{"compound": "tetragonal ZnBeTe2", "space_group": "No. 115", "method": "r2SCAN+D4", "calculated band gap E_g [eV]": 2.0}
{"compound": "trigonal CuLuS2", "space_group": "No. 156", "method": "LAK", "calculated band gap E_g [eV]": 1.9}
{"compound": "TaTiNbN3", "space_group": "I4mm", "system": "on the lattice of HfTiNbN3", "method": "vdW-DF-cx", "calculated band gap E_g [eV]": 0.0}
{"compound": "zinc-blende GaAs", "space_group": "F-43m", "system": "-1.5% biaxial strain in the (111) plane", "method": "GGA-PBE", "calculated band gap E_g [eV]": 0.2, "observed": "unstrained GaAs (F-43m): band gap = 1.4 eV (300 K)"}